DFT results

Formula	Space group	Case	Method	Result
FeBeB	Cmcm	(111) slab	BEEF-vdW, on RPBE's structures	E_ads(H) from BEEF-vdW -0.70 eV; BEEF-vdW-computed energy of adsorption for CO -1.86 eV; BEEF-vdW adsorption energy of H relative to that of CO 1.17 eV
TaPd12In3	P4/mmm	(001) slab	BEEF-vdW, on RPBE's structures	E_ads(H) from BEEF-vdW -0.08 eV; E_ads(S) from BEEF-vdW -1.78 eV; ΔE_H* − ΔE_S* from BEEF-vdW 1.70 eV
Ca3LaPd4	Amm2	(001) slab, slab: large	BEEF-vdW, on RPBE's structures	E_ads(H) from BEEF-vdW -0.30 eV; E_ads(S) from BEEF-vdW -2.49 eV; ΔE_H* − ΔE_S* from BEEF-vdW 2.19 eV
NaFe6Ge6	Immm	(001) slab	BEEF-vdW, on RPBE's structures	E_ads(H) from BEEF-vdW -0.24 eV; E_ads(N) from BEEF-vdW 0.26 eV; ΔE_H* − ΔE_N* from BEEF-vdW -0.50 eV
Li2NiSi	P6_3/mmc	(0001) slab, slab: large	BEEF-vdW, on RPBE's structures	E_ads(H) from BEEF-vdW -0.02 eV; BEEF-vdW-computed energy of adsorption for CO -0.96 eV; BEEF-vdW adsorption energy of H relative to that of CO 0.94 eV
Rh2Ta9S6	P-62m	(10-10) slab	BEEF-vdW, on RPBE's structures	E_ads(H) from BEEF-vdW -0.88 eV
Pd2Te3	R-3m	(0001) slab	BEEF-vdW, on RPBE's structures	E_ads(H) from BEEF-vdW 0.61 eV; E_ads(S) from BEEF-vdW 0.35 eV; ΔE_H* − ΔE_S* from BEEF-vdW 0.26 eV
Ti3V2Si3	P6_3/mcm	(0001) slab	BEEF-vdW, on RPBE's structures	E_ads(H) from BEEF-vdW -1.23 eV; BEEF-vdW-computed energy of adsorption for OH -2.33 eV; BEEF-vdW adsorption energy of H relative to that of OH 1.10 eV
keithconnite (Pd20Te7)	-	(01-12) slab	BEEF-vdW, on RPBE's structures	E_ads(H) from BEEF-vdW -0.32 eV; E_ads(S) from BEEF-vdW -1.27 eV; ΔE_H* − ΔE_S* from BEEF-vdW 0.96 eV
Mo3C2	R-3c	(01-12) slab	BEEF-vdW, on RPBE's structures	E_ads(H) from BEEF-vdW -0.48 eV; E_ads(N) from BEEF-vdW -0.79 eV; ΔE_H* − ΔE_N* from BEEF-vdW 0.31 eV
Pt7ZnGe2	I4/mmm	(001) slab	BEEF-vdW, on RPBE's structures	E_ads(H) from BEEF-vdW -0.17 eV; BEEF-vdW-computed energy of adsorption for OOH 3.11 eV; BEEF-vdW adsorption energy of H relative to that of OOH -3.28 eV
LuPt2Ge	Pnma	(201) slab, slab: large	BEEF-vdW, on RPBE's structures	E_ads(H) from BEEF-vdW -0.19 eV; BEEF-vdW-computed energy of adsorption for OOH 1.57 eV; BEEF-vdW adsorption energy of H relative to that of OOH -1.76 eV